{"formula": "silicon (110) passivated with hydrogen except at the sites involved", "case": "reaction SnH3* + H* → SnH2* + H2(g) (elimination from an adsorbed fragment; the group's H leaves with the other site's H) at two bonded surface atoms (Ge-SnH3 and Ge-H), 1.25 nm² cell", "xc": "HSE06-D3(BJ)//r²SCAN+rVV10", "remark": "its k-points omit Γ, so the gap may be too wide; the path's product lies well above the lowest", "calculated thin-slab band gap including surface states after the reaction and removal of any gaseous product [eV]": 1.55, "highest occupied orbital energy E_HOMO of the reacted slab (vacuum level at zero, any gaseous product desorbed) [eV]": -5.04, "slab LUMO energy relative to vacuum after the reaction step (any gaseous product removed) [eV]": -3.49}
{"formula": "OH-terminated α-cristobalite SiO2(101) with 4.9 OH nm⁻² as single silanols", "case": "reaction O-Si(SiCl3)Cl2* + H2O2 → O-Si(SiCl3)Cl(OOH)* + HCl (co-reactant's ligand exchange; following O-H* + Si2Cl6 → O-Si(SiCl3)Cl2* + HCl; the grafted Si is bonded to one O of the surface; SiCl3 = trichlorosilyl), 1.63 nm² cell", "xc": "r²SCAN+rVV10", "calculated initial band gap E_g of the thin slab with its surface states [eV]": 6.02, "calculated thin-slab band gap including surface states after the reaction and removal of any gaseous product [eV]": 4.83}